DFT results

formula	symmetry	method	remark	result
W2RuNi	I4/mmm	SevenNet-l3i5 (machine-learned potential)	without LO-TO splitting	highest optical phonon frequency at Γ 195 cm^-1
Sr₂ZnO₂I₂	C2/m, monoclinic	AM05	-	heat of formation -2.21 eV atom⁻¹